HISS gives an O vacancy near the interface of amorphous Al2O3 on amorphous InGa3Zn2O8 (4.0 Å into the amorphous InGa3Zn2O8 from interface 1, at a site bonded to 2 Ga + 1 In) (remark: one site in one model; a metastable level in HSE06; the same calculation in HSE06 missed its lab check) a +1/0 CTL referenced to the VBM of amorphous InGa₃Zn₂O₈ of 2.69 eV.

transition-state theory on HSE06-D3(BJ)//r²SCAN+rVV10 with a CCSD(T) cluster correction predicts that the etch step (*N)2(*NH)GeF + HCl(g) → (*N)2GeClF···*NH2 (HCl adding across the Ge-N back bond (to *NH); Ge in place of the reacting Si atom) on β-Si₃N₄(0001) with NH₂ and NH coverages of 6.0 and 6.0 nm⁻² (1.50 nm² surface cell) (remark: r2SCAN+rVV10 missed its lab check on barriers; a higher saddle may lie on the way; a proton is already shared or passed in the adsorbed state) has a log10(k/s⁻¹) for barrier crossing from the adsorbed state at 25 °C of -6.6, a log10(k/s⁻¹) for barrier crossing from the adsorbed state at 250 °C of 1.8 and a log10(k/s⁻¹) for barrier crossing from the adsorbed state at 600 °C of 6.4.